{"formula": "LaSeO3F", "sg": "No. 2", "xc": "SevenNet-0 (machine-learned potential)", "K_0 [GPa]": 41}
{"formula": "Rb2Ca2SbBi", "sg": "No. 99", "case": "-3% strain applied along the [100] axis", "xc": "r²SCAN", "remark": "without LO-TO splitting", "highest optical phonon frequency at Γ [cm-1]": 202}
{"formula": "TaTiSi", "sg": "Cmcm", "xc": "r²SCAN", "density [g/cc]": 9.014, "average nearest-neighbor distance ⟨d_NN⟩ [angstrom]": 2.568, "lattice parameter along the a axis [angstrom]": 3.854, "lattice parameter b [angstrom]": 9.179, "lattice parameter c [angstrom]": 5.351, "average nearest-neighbor distance at the 6-coordinate Ti site [angstrom]": 2.595}
{"formula": "Ta5W2", "sg": "No. 166", "xc": "HSE", "average DOS within approximately ±0.2 eV of the Fermi level [states/eV per atom]": 0.692}
{"formula": "Li2MgSiSe3S", "sg": "P1", "xc": "r²SCAN", "static dielectric constant ε_0": 6.9}
{"formula": "KCuTe", "sg": "Cmcm", "xc": "HSE", "remark": "doubtful: the cell isn't fully relaxed", "calculated band gap [eV]": 2.68}
{"formula": "columbium", "sg": "No. 70", "xc": "GGA-PBEsol", "average DOS within approximately ±0.2 eV of the Fermi level [states/eV per atom]": 1.106, "average electron speed at the Fermi level [10⁵ m/s]": 5.639}
{"formula": "Cs2KInCl6", "sg": "No. 148", "xc": "r²SCAN", "effective mass of electrons [m_0]": 0.60}